According to PBEsol, PtPd₅GeSi₂ (Amm2) has a D(E) averaged from about 0.2 eV below to about 0.2 eV above EF of 0.193 states/eV per atom, a modulus of rigidity (Hill average) of 51.93 GPa, a Hill Young's modulus EH of 143.2 GPa, a νH of 0.379, a polycrystalline P-wave velocity of 4.909 km s⁻¹ and an isotropic aggregate VS of 2.171 km s⁻¹.
At the PBEsol+DMFT level, SrMo₂SiGeC (P4mm) shows a largest screened d-shell local moment in the paramagnetic phase of 0.182 μB, a largest instantaneous d-electron local moment of 1.730 μB and a quasi-particle mass in units of the bare band mass of 1.155.
At the r2SCAN level, Ti2TaNi (P4/mmm) shows a V/N of 15.5 A^3/atom.
At the SevenNet-0 (machine-learned potential) level, Y₃BiO₇ (Cmcm) shows a V/N of 14.3 A^3/atom.